Computed values

With r²SCAN+rVV10, we obtain for the band of the rock of CH3 bonded to Si (the highest in wavenumber of 3 such; 2 modes per cell) at the reacting site after the step O-H* + SiMe3(NC4H8) → O-SiMe2(NC4H8)* + CH4 on amorphous SiO2 with 4.1 OH per nm² (1.5 nm² cell) (remark: such values missed their lab check in r2SCAN+rVV10; one small patch, and a learned potential made the glass; the product may have lower forms) a min. harmonic freq. in the band of 825 cm^-1 and a harmonic vibrational frequency of the band's highest mode of 852 cm^-1.
With r²SCAN+rVV10, we obtain for the band of the antisymmetric Hf-Cl stretch of Cl bonded to Hf (2 modes per cell) at the reacting site after the step O-H* + HfCl4 → O-HfCl3* + HCl on (0001) surface of β-Si3N4 bearing 6.0 OH and 6.0 NH per square nanometer (1.5 nm² cell) (remark: such values missed their lab check in r2SCAN+rVV10; the product may have lower forms; less sure, as it couples to atoms that were held) a min. harmonic freq. in the band of 391 cm^-1 and a harmonic vibrational frequency of the band's highest mode of 398 cm^-1.